Computed values

We ran r2SCAN+rVV10 shifted to the HSE06 gap on C11H7NO2 (P-1, no. 2) and found that its direct optical absorption onset E_onset at 1 μm⁻¹ is 2.81 eV, its calculated excess of the optical onset over the energy gap is 0.09 eV, its direct optical absorption onset E_onset at 10 μm⁻¹ is 3.01 eV, its absorption coefficient at 589 nm from direct transitions is 0.00 per μm and its ideal solar cell efficiency η (thickness L = 0.5 μm, direct absorption) is 6.2 %. We ran r2SCAN+rVV10 shifted to the HSE06 gap on C3H4EuN4O3 (P21/c, no. 14) and found that its direct optical absorption onset E_onset at 1 μm⁻¹ is 3.19 eV, its calculated excess of the optical onset over the energy gap is 0.40 eV, its direct optical absorption onset E_onset at 10 μm⁻¹ is 3.71 eV, its absorption coefficient at 589 nm from direct transitions is 0.00 per μm and its ideal solar cell efficiency η (thickness L = 0.5 μm, direct absorption) is 3.5 %. We ran r2SCAN+rVV10 shifted to the HSE06 gap on C15H15N3OS (P-1) and found that its direct optical absorption onset E_onset at 1 μm⁻¹ is 3.39 eV, its calculated excess of the optical onset over the energy gap is 0.09 eV, its direct optical absorption onset E_onset at 10 μm⁻¹ is 3.44 eV, its absorption coefficient at 589 nm from direct transitions is 0.00 per μm and its ideal solar cell efficiency η (thickness L = 0.5 μm, direct absorption) is 1.7 %. When C16H13BrN2O4S (P-1, no. 2) is calculated with r2SCAN+rVV10 shifted to the HSE06 gap, the direct optical absorption onset E_onset at 1 μm⁻¹ is 2.93 eV, the calculated excess of the optical onset over the energy gap is 0.06 eV, the direct optical absorption onset E_onset at 10 μm⁻¹ is 2.99 eV, the absorption coefficient at 589 nm from direct transitions is 0.00 per μm and the ideal solar cell efficiency η (thickness L = 0.5 μm, direct absorption) is 4.7 %. When Li2V(CO3)(PO4) (P21, no. 4) is calculated with r2SCAN+U shifted to the HSE06 gap, the direct optical absorption onset E_onset at 1 μm⁻¹ is 3.52 eV, the calculated excess of the optical onset over the energy gap is 0.11 eV, the direct optical absorption onset E_onset at 10 μm⁻¹ is 5.46 eV, the absorption coefficient at 589 nm from direct transitions is 0.00 per μm and the ideal solar cell efficiency η (thickness L = 0.5 μm, direct absorption) is 1.1 %. When C9H7Br2NO2 (Cc, no. 9) is calculated with r2SCAN+rVV10 shifted to the HSE06 gap, the direct optical absorption onset E_onset at 1 μm⁻¹ is 4.39 eV, the calculated excess of the optical onset over the energy gap is 0.00 eV, the direct optical absorption onset E_onset at 10 μm⁻¹ is 4.45 eV, the absorption coefficient at 589 nm from direct transitions is 0.00 per μm and the ideal solar cell efficiency η (thickness L = 0.5 μm, direct absorption) is 0.0 %. When TlMnInCl4 (thallium manganese indium chloride) (P21/m, no. 11) is calculated with r2SCAN+U+rVV10 shifted to the HSE06 gap, the direct optical absorption onset E_onset at 1 μm⁻¹ is 3.99 eV, the calculated excess of the optical onset over the energy gap is 0.25 eV, the direct optical absorption onset E_onset at 10 μm⁻¹ is 4.29 eV, the absorption coefficient at 589 nm from direct transitions is 0.00 per μm and the ideal solar cell efficiency η (thickness L = 0.5 μm, direct absorption) is 0.0 %. When Zn2Y (BaZnFe6O11) is calculated with r2SCAN+U shifted to the HSE06 gap, the direct optical absorption onset E_onset at 1 μm⁻¹ is 3.18 eV, the calculated excess of the optical onset over the energy gap is 0.54 eV, the direct optical absorption onset E_onset at 10 μm⁻¹ is 3.76 eV, the absorption coefficient at 589 nm from direct transitions is 0.00 per μm and the ideal solar cell efficiency η (thickness L = 0.5 μm, direct absorption) is 2.4 %. When Tl2BaTiF8 (P2/m) is calculated with r2SCAN shifted to the HSE06 gap, the direct optical absorption onset E_onset at 1 μm⁻¹ is 4.27 eV, the calculated excess of the optical onset over the energy gap is 0.22 eV, the direct optical absorption onset E_onset at 10 μm⁻¹ is 4.56 eV, the absorption coefficient at 589 nm from direct transitions is 0.00 per μm and the ideal solar cell efficiency η (thickness L = 0.5 μm, direct absorption) is 0.0 %. When FrNiGaF6 (francium nickel gallium fluoride) (Imma, no. 74) is calculated with r2SCAN+U shifted to the HSE06 gap, the direct optical absorption onset E_onset at 1 μm⁻¹ is 6.35 eV, the calculated excess of the optical onset over the energy gap is 0.54 eV, the direct optical absorption onset E_onset at 10 μm⁻¹ is 8.19 eV, the absorption coefficient at 589 nm from direct transitions is 0.00 per μm and the ideal solar cell efficiency η (thickness L = 0.5 μm, direct absorption) is 0.0 %. When C8H12O5 (P-1, no. 2) is calculated with r2SCAN+rVV10 shifted to the HSE06 gap, the direct optical absorption onset E_onset at 1 μm⁻¹ is 4.46 eV, the calculated excess of the optical onset over the energy gap is 0.03 eV, the direct optical absorption onset E_onset at 10 μm⁻¹ is 4.61 eV, the absorption coefficient at 589 nm from direct transitions is 0.00 per μm and the ideal solar cell efficiency η (thickness L = 0.5 μm, direct absorption) is 0.0 %. We ran r2SCAN+U shifted to the HSE06 gap on RaYCuFeO5 (P4mm, no. 99) and found that its direct optical absorption onset E_onset at 1 μm⁻¹ is 3.19 eV, its calculated excess of the optical onset over the energy gap is 0.57 eV, its direct optical absorption onset E_onset at 10 μm⁻¹ is 3.22 eV, its absorption coefficient at 589 nm from direct transitions is 0.00 per μm and its ideal solar cell efficiency η (thickness L = 0.5 μm, direct absorption) is 2.3 %.